Calculated properties

| Formula | Space group | System | Method | Remark | Result |
|---|---|---|---|---|---|
| MgCdSn$_{2}$P$_{4}$ | I-4 | conduction-band electrons | r2SCAN + spin-orbit coupling | - | maximum S²σ/τ at room temperature 8.5 ×10¹⁰ W/(m K² s); maximum S²σ/τ at 600 K 37 ×10¹⁰ W/(m K² s); maximum S²σ/τ at 900 K 71 ×10¹⁰ W/(m K² s) |
| CdSiAsP | I212121 | holes | HSE06 + spin-orbit coupling | - | peak relaxation-time-normalized power factor at room temperature with S at least 100 μV K⁻¹ in absolute value 14 ×10¹⁰ W/(m K² s) |
| h-WO$_{3}$ | P6/mmm | hole carriers | HSE06 + spin-orbit coupling | - | maximum S²σ/τ at room temperature 25 ×10¹⁰ W/(m K² s); maximum S²σ/τ at 600 K 49 ×10¹⁰ W/(m K² s); maximum S²σ/τ at 900 K 67 ×10¹⁰ W/(m K² s) |
| Ag2VO2(AsO4) | P-1 | holes | HSE06 + spin-orbit coupling | The holes are so heavy that they may hop rather than move in bands, which the calculation assumes | maximum S²σ/τ at room temperature 10 ×10¹⁰ W/(m K² s); maximum S²σ/τ at 600 K 13 ×10¹⁰ W/(m K² s); maximum S²σ/τ at 900 K 14 ×10¹⁰ W/(m K² s) |